Task: estimate the r²SCAN+rVV10 result for a Se-on-S substitution (Se_S) in GeS2 (germanium disulphide) (No. 137) (1 out of 16).
Answer: substitution energy 0.3 eV